Calculated properties

Cd3Mg3S5Se (Cm) by PET-OMat-S (machine-learned potential) => E_f -1.01 eV per atom
BaPbSn2O6 (Amm2) by PBEsol => E_f -1.91 eV per atom
GeSiCSn (R3m) by PBEsol => E_f 0.36 eV per atom
ErCr6Sn6 (Cmmm) by PBE => E_f 0.06 eV per atom
MgPd2Sn2 (P4/nmm) by PBEsol => E_f -0.35 eV per atom
La2TiFeS6 (Fm-3m) by PBE (remark: doubtful: it includes the strain energy of another functional's geometry) => E_f -1.34 eV per atom
KBiHf2O6 (Amm2), started as Amm2 by MACE-MPA-0 (machine-learned potential) => E_f -2.85 eV per atom
LuGa2AlO6 (R3) by r2SCAN => E_f -2.79 eV per atom
IrPtGe2 (Pmc21) by TPSS (remark: doubtful: it includes the strain energy of another functional's geometry) => E_f -0.43 eV per atom
Cd3HgTe4 (P3m1) by PET-OMAD-S (machine-learned potential) => E_f -0.32 eV per atom
BaZrAu4Al4 (P4mm) by PBE => E_f -0.53 eV per atom
Nb6CP5 (P2/m) by PBEsol => E_f -0.69 eV per atom
InS (Fm-3m) by PET-OMAD-S (machine-learned potential) (remark: doubtful: it includes the strain energy of another functional's geometry) => E_f -0.46 eV per atom [measured: InS (Pnnm): formation enthalpy -140.6 kJ/mol (298 K)]
Li2Hf2O5 (P4/mmm) by revTPSS (remark: doubtful: it includes the strain energy of another functional's geometry) => E_f -2.70 eV per atom
Ti2NbN3 (P-3m1) by PET-OMat-S (machine-learned potential) => E_f -1.50 eV per atom
SiHfCN (Cm) by rev-vdW-DF2 (remark: doubtful: it includes the strain energy of another functional's geometry) => E_f -0.57 eV per atom
chalcopyrite CuAlS2 by SevenNet-l3i5 (machine-learned potential) => E_f -0.82 eV per atom
TlYGe2N4 (I-4) by MACE-MPA-0 (machine-learned potential) => E_f -0.27 eV per atom
GaIn5P3As3 (P3m1) by r2SCAN => E_f -0.37 eV per atom
IrOTe (P3m1) by r2SCAN+rVV10 => E_f -0.06 eV per atom
ordered ScIn0.5Ga0.5YN3 (C2) by PBEsol => E_f -1.25 eV per atom
CuAuSn6Bi2 (C2) by AM05 (remark: doubtful: it includes the strain energy of another functional's geometry) => E_f -0.03 eV per atom
CsKAgInCl6 (P42/mmc) by PBEsol => E_f -1.40 eV per atom
AlV2O4 (Fd-3m), started as Imma by LDA (remark: not the ground state; doubtful: the cell's symmetry or starting geometry may have kept it from a lower structure) => E_f -2.69 eV per atom